First-principles data

| crystal | symmetry | system | method | remark | result |
|---|---|---|---|---|---|
| gas-phase protolysis Ru(C2H5)Cp(CO)2 + N2H4 → Ru(NH2NH)(C2H5)(CO)2 + CpH | - | - | PBE0-D3(BJ)//ωB97X-D3(BJ) | the same calculation in ωB97M-V missed its lab check on transition metals' reaction enthalpies | ΔH of reaction at 298 K 132.0 kJ/mol |
| zinc-blende GaAs | F-43m | B on Ga's site next to O on As's site, in its lowest form at each charge | DD-r2SCAN | - | defect relaxation volume in charge state -1 at EF = E_VBM -25.9 Å³; Ω_rel for q = -1 with EF at the conduction-band minimum -44.1 Å³; lower bound over defect orientations of the formation energy change per unit tensile biaxial strain in the (001) plane, charge -1, Fermi level at VBM 48 meV/%; maximum dE_f/dε over defect orientations for biaxial tensile strain in the (001) plane, q = -1, EF at the VBM 320 meV/%; dE_f/dε for uniaxial stress ∥ [110] (ε > 0 in tension, q = -1, EF = E_VBM, min. over orientations) 4 meV/%; formation energy change per unit tensile strain under [110] uniaxial stress, highest value over orientations, q = -1, EF at the valence band maximum 220 meV/% |
| a free-standing (101) film of 8 cation layers cut from polar orthorhombic (Pca21) HfO2 | - | polar axis c, with 3 HCl taken up on each face per 36 Å² cell, faces named by its polarization as cut | r2SCAN+rVV10 | not checked against measurements; the film left that phase as it relaxed, and what it became depends on the search | mean bond length of Cl bound to 1 cation (at the polarization's positive face) 2.48 Å; mean Bader charge of Cl bound to 1 cation (at the polarization's positive face) -0.65 e; average metal–chlorine bond distance for Cl bonded to 2 cations at the positively poled surface 2.59 Å; average net atomic charge (Bader) of chlorine with 2 cation neighbors at the polarization's positive face -0.68 e; average metal–oxygen bond distance for O bonded to 3 cations at the positively poled surface 2.09 Å; average net atomic charge (Bader) of oxygen with 3 cation neighbors at the polarization's positive face -1.30 e |
| clean Cu(111) vs. amorphous SiO2 with 4.1 OH/nm² | - | initial uptake of tetraisopropoxohafnium after the inhibitor (dimethylamino)trimethylsilane (100 Pa; a full layer wherever it stays), precursor at 10 Pa | transition-state theory on optB88-vdW//r2SCAN+rVV10 (no better than guessing on published processes) | r2SCAN+rVV10 missed its lab check on sticking probabilities; first steps on ideal surfaces, not a film's selectivity; one patch of a glass that a learned potential made; the slab has a lower form; this approach missed its lab check on selectivity; uptake on Cu(111) may be too high; uptake on SiO2 may be too high | log10 of the relative uptake rate on Cu(111) versus SiO2 at 150 °C 12.5 |
| Nb2N (niobium subnitride) | P-31m, no. 162 | hydrogen diffusing interstitially, no tunneling, in the fastest direction, within the (001) plane, under 1 bar of H2, as if the solution stayed dilute and no compound formed | r2SCAN + harmonic transition-state theory | not checked against measurements; reaching this path from the most stable site may cost more | log₁₀ of the permeability Φ (atoms m⁻¹ s⁻¹) at 100 °C 11.8; log₁₀ of the permeability Φ (atoms m⁻¹ s⁻¹) at 400 °C 14.9; log₁₀ of the permeability Φ (atoms m⁻¹ s⁻¹) at 800 °C 16.4 |
| a-InGaZnO4 model prepared by cooling at 270 K/ps | - | In atom (bonded to 5 O at 2.02 to 2.37 Å), defect-free, quenched sample 8 | r²SCAN | such values missed their lab check, which had only other elements; a learned potential made the glass | nuclear quadrupole interaction constant C_Q(¹¹⁵In) -159 MHz; asymmetry parameter η of the electric field gradient tensor 0.40 |
| reaction TiBr4(g) + 6 SiH4(g) → TiSi2(s) + 4 SiH3Br(g) + 6 H2(g) | - | - | optB88-vdW//rev-vdW-DF2 | this method missed its lab check, putting depositions too far uphill | reaction energy without zero-point or thermal corrections 0.43 eV; reaction free energy ΔG(T = 200 °C, pi = 1 bar for each gas) -1.27 eV; reaction free energy ΔG(T = 300 °C, pi = 1 bar for each gas) -1.59 eV; reaction free energy ΔG(T = 400 °C, pi = 1 bar for each gas) -1.93 eV |
| Al(CH3)2Cl/Rh(211) | - | - | RPBE//rev-vdW-DF2 | the same calculation in rev-vdW-DF2 missed its lab check; some starts fell apart, so it may be short-lived | chemisorption or physisorption energy (negative if bound) -1.38 eV; E_form using solid Al and CH4, HCl and H2 gases as references -1.13 eV |
| O vacancy close to the SiO2/GaN interface for the two polar orientations of GaN | - | 1.2 Å into the amorphous SiO2 from interface 1, the Ga face, (0001), of GaN against SiO2, at a site bonded to 1 Ga + 1 Si | HSE06 | one site in one model; a metastable level; this method missed its lab check | Et − Ev (+2/+1), GaN 2.62 eV; thermodynamic transition level (+2/+1), energy below the conduction band edge of GaN 0.59 eV; trap energy ET − EV for the +2/+1 transition, with respect to the a-SiO2 valence band 3.66 eV; trap depth below the conduction band of amorphous SiO2, +2/+1 transition 3.81 eV; Et − Ev (+1/0), GaN 2.04 eV; thermodynamic transition level (+1/0), energy below the conduction band edge of GaN 1.17 eV |
| Au (gold) | Fm-3m, no. 225 | Au-site Te at the energy barrier top for 1/6[11-2] shear on (111) | RPBE on r2SCAN geometries | not checked against measurements | E_seg at the site nearest the fault plane, negative for binding -0.131 eV |
| CrB-type ZrAl | Cmcm | (101) top surface, current in that plane and perpendicular to [10-1], single crystal with fully diffuse surfaces | r2SCAN + a Boltzmann size-effect model | not checked against measurements; its bulk resistivity comes from a calculation that missed its lab check | thin-film resistivity at 295 K and 5 nm thickness 77.5 μΩ·cm; thin-film resistivity at 295 K and 10 nm thickness 63.0 μΩ·cm; thin-film resistivity at 295 K and 20 nm thickness 56.0 μΩ·cm |
| amorphous Al2O3 with 7.2 F/nm² | - | reaction Al(HCOO)3* → Al vacancy + Al(HCOO)3(g) at a top Al atom (originally bonded to 2 O and 2 F), 1.11 nm² cell | HSE06-D3(BJ)//r2SCAN+rVV10 | not checked against measurements; one patch of a glass that a learned potential made; the surface is metastable, as it has a lower form | E_des of the etch product 3.45 eV |
| Si(100)-(2×1), with one H on each dimer atom | - | etch step (*Ge)(*Si)(*SiH)SiH + HCl(g) → (*Ge)(*SiH)SiHCl + *SiH (HCl breaking the Si-Si back bond; Ge in place of one of the site's Si neighbours), 1.18 nm² cell | transition-state theory on RPBE//r2SCAN+rVV10 | r2SCAN+rVV10 missed its lab check on barriers; a higher saddle may lie on the way; other bonds change too | log10 of the rate of passing over the activation barrier in s⁻¹ per available site, gas reactant at 1 Torr, 25 °C -24.7; log10 of the rate of passing over the activation barrier in s⁻¹ per available site, gas reactant at 1 Torr, 250 °C -12.7; log10 of the rate of passing over the activation barrier in s⁻¹ per available site, gas reactant at 1 Torr, 600 °C -6.2 |
| interstitial hydrogen just below the Co/Si-terminated (100) surface of CoSi | - | 1.3 H atoms/nm², most stable site 2.15 to 4.3 Å deep | r2SCAN+rVV10 on rescaled rev-vdW-DF2 geometries | the same calculation in rev-vdW-DF2 missed its lab check on pure metals; the slab may have a lower magnetic state; the clean slab may be magnetic | H solution energy relative to half a gas-phase H2 molecule (negative if exothermic) 0.81 eV |
| Σ37 (610)[001] symmetric tilt grain boundary in fcc Ag | - | - | r²SCAN | - | smallest distance between two Ag atoms 2.68 Å |
| hydrogen-covered silicon (001) 2×1 surface | - | reaction SiCl2(g) + H* → SiHCl2* (insertion in a surface bond) at a surface Ge atom next to Si, 2.36 nm² cell | transition-state theory on HSE06-D3(BJ)//r2SCAN+rVV10 | not checked against measurements | log10 of the gas-surface reaction rate in s⁻¹ per free site at a reactant gas pressure of 1 Torr and 400 °C 2.1; log10 of the gas-surface reaction rate in s⁻¹ per free site at a reactant gas pressure of 1 Torr and 600 °C 2.1; log10 of the gas-surface reaction rate in s⁻¹ per free site at a reactant gas pressure of 1 Torr and 800 °C 2.1; log10 of the gas-surface reaction rate in s⁻¹ per free site at a reactant gas pressure of 1 Torr and 1000 °C 2.1; common logarithm of the rate constant in s⁻¹ for the adsorbed reactant to cross the barrier at 400 °C 8.1; common logarithm of the rate constant in s⁻¹ for the adsorbed reactant to cross the barrier at 600 °C 9.2 |
| gas-phase reaction TaCl4⁻ → TaCl3 + Cl⁻ | - | - | ωB97M-V//ωB97X-D3(BJ) | not checked against measurements; a ground state's spin is unsure; spin-contaminated | dissociation energy D_0 2.61 eV |
| α-Ti | P63/mmc | Ag on Ti's site | GGA-PBEsol | this method missed its lab check | lowest principal elastic dipole moment (positive sign: defect expands the lattice) -1.0 eV; median of the three elastic dipole tensor eigenvalues (positive when the crystal tends to expand) -1.0 eV; highest principal component of the elastic dipole tensor, P_max (positive for expansion of the host) 0.7 eV |
| bare Cu(111) | - | reaction MoO2Cl2 → MoO2Cl* + Cl* at a full inhibitor layer of ethanol (bound by EtOH → C2H5O* + ½ H2; 4.7 per nm²), less one molecule per cell,, 1.48 nm² cell, gas at 10 Pa | transition-state theory on rev-vdW-DF2//r2SCAN+rVV10 | not checked against measurements; the inhibitors move aside, over an unknown barrier; the product can fall back, so it assumes a further step that takes 1 s; with estimated vibrations | log10 of the net turnover frequency in s⁻¹ at 250 °C, neglecting competing reactions -1.5; log10 of the net turnover frequency in s⁻¹ at 400 °C, neglecting competing reactions -4.0; log10 of the net turnover frequency in s⁻¹ at 550 °C, neglecting competing reactions -5.6 |
| M-phase (P21/c) ZrO2 (111) film with 4 layers of metal ions and vacuum on both sides | - | bare | r2SCAN+rVV10 | not checked against measurements | surface stress f along the 7.33 Å cell axis (f > 0 for tension) 4.50 N/m; surface stress σs perpendicular to the 7.33 Å cell vector (negative if compressive) 2.00 N/m; abs. shear surface stress (along the 7.33 Å cell axis) 1.31 N/m |
| 4H-SiC | P63mc | vacancy of Si next to interstitial H, 4H polytype, charge -3, on the Si site with 4 C at 1.88 to 1.89 Å | r²SCAN | - | ⟨q_Bader⟩ over 3 Si atoms at 3.4 Å from the defect centre 2.74 e |
| amorphous In-Ga-Zn oxide (In:Ga:Zn = 1:1:2) | - | Zn atom (neighbours O at 1.89, 1.90 and 2.06 Å; H at 1.71 Å; nearest metal Zn at 3.08 Å; 1.71 Å from the defect) at an O vacancy holding one H (charge +1; as H on metal; the missing O was bonded to 2 In and 2 Zn; nearest metals Zn at 1.8 Å, In at 2.1 Å, In at 2.3 Å, Zn at 2.5 Å and In at 3.1 Å) | r²SCAN | such values missed their lab check; a learned potential made the glass; the sign means little, as η is near 1 | ⁶⁷Zn quadrupole coupling C_Q (eQV_zz/h) 23.4 MHz; asymmetry parameter η of the electric field gradient tensor 0.93 |
| electron-attachment-induced fragmentation of vapor-phase RuO2(OH) into RuO(OH)⁻ and neutral O | - | - | CCSD(T)//ωB97X-D3(BJ) | not checked against measurements; some of this molecule's thresholds have a large triples correction; a ground state's spin is unsure | thermochemical threshold at 0 K 3.09 eV |
| gaseous CHCl=CHCl | - | name: (Z)-1,2-dichloroethylene | r2SCAN-D4//ωB97X-D3(BJ) | the ion is twisted about the double bond | adiabatic IE 9.21 eV |
| (0001) surface of ruthenium with every fcc hollow occupied by one hydrogen atom | - | N atom (bonded to H, 2 C and Hf) of intact adsorbed Hf(NMe2)4, coverage 0.99 per nm² | RPBE ΔSCF on r2SCAN+rVV10 geometries | its lab check passed, but had no case like this; partly dissociated, with a bond stretched by over 18%; a bond of the surface opens | N 1s binding energy (referenced to the Fermi level, calibrated to one measured line) 399.28 eV |
| exchange reaction Al(CH3)2Cl(g) + Al(C2H5)3(g) → Al(C2H5)(CH3)2(g) + Al(C2H5)2Cl(g) | - | - | ωB97M-V//ωB97X-D3(BJ) | not checked against measurements; no saddle was found, and the real rate may be far lower | log₁₀ of an upper limit to the reaction efficiency per collision at 100 °C in the high-pressure limit -0.1; log₁₀ of an upper limit to the reaction efficiency per collision at 200 °C in the high-pressure limit -0.1; log₁₀ of an upper limit to the reaction efficiency per collision at 300 °C in the high-pressure limit -0.1; log₁₀ of an upper limit to the reaction efficiency per collision at 400 °C in the high-pressure limit -0.1 |
| wurtzite zinc monoxide | P63mc, no. 186 | interstitial cobalt (Co_i) | r2SCAN with HSE06 band edges | a lower state may be missing | E_ZPL (hole capture, initial charge +1) 2.02 eV; lattice relaxation energy for hole capture by the +1 charge state 1.36 eV; emission linewidth at 300 K for hole capture by the +1 charge state 0.65 eV |
| elementary step CH3OH* → CH2OH* + H* on F-covered Mo(110) with 10.7 preadsorbed F atoms per nm² | - | 1.12 nm² cell | rev-vdW-DF2 | the layer has a lower arrangement that the search missed; the barrier may be too high, as the path starts above the reactants' lowest state; counts from the reactant's rearranged layer; the top may be too high, as its layer is in a higher form than the reactant's | TS C···H distance (bond cleavage) 1.54 Å; ν‡ (magnitude of the imaginary frequency, fixed slab) 952 1/cm; q_Bader(ads) at the TS -0.25 e; ZPE difference between transition state and initial state -0.18 eV |
| clean Co(0001) | - | C atom (in C4H4S; bonded to H and 2 C, and to Co of the surface; C-C 1.41 to 1.45 Å, C-surface Co 2.06 Å) of reacted thiophene (rearranged), coverage 1.19 per nm² | r2SCAN ΔSCF on r2SCAN+rVV10 geometries | its lab check passed, but had no case like this; other products may be lower | C 1s binding energy (referenced to the Fermi level, calibrated to one measured line) 284.10 eV |
| the reaction Ti(C2H5)Br3* → TiBr3* + C2H5* on Al-terminated Al3Ti(110) | - | - | harmonic transition-state theory on r2SCAN+rVV10//rev-vdW-DF2 | the same calculation in rev-vdW-DF2 missed its lab check on barriers | log10 of the forward rate coefficient in s⁻¹ at 200 °C 9.2; log10 of the forward rate coefficient in s⁻¹ at 300 °C 10.0; log10 of the forward rate coefficient in s⁻¹ at 400 °C 10.6 |
| neutral aqueous hydrolysis of Ge(GeH3)2(OH)–SiH3 (a cluster mimicking SiGe) at the Ge–Si bond | - | 3 further explicit waters, in pure water, direct path with no adduct | ωB97M-V/SMD//B3LYP-D4 | this method missed its lab check | reactant complex (RC) electronic energy relative to infinitely separated reactants -35.2 kJ/mol; electronic energy of the transition state relative to the separated reactants (Ge-O forms, Ge-Si breaks and H transfer) 122.3 kJ/mol; electronic energy of the exit-channel complex relative to the separated-reactant asymptote -40.3 kJ/mol |
| sinoite (disilicon dinitride oxide) | - | substitutional iron on the silicon site (FeSi), charge +1, spin 3/2, about C1 symmetry, nucleus: Si with 1 O at 1.61 Å and 3 N at 1.71 to 1.75 Å, 3.04 Å from the atom with the most spin | DD-PBE0 on HSE06 geometries | the ground state is unsure; the isotropic part lacks core polarization | Si-29 contact hyperfine constant -10.1 MHz; b(²⁹Si) (A∥ = a + 2b) -0.91 MHz |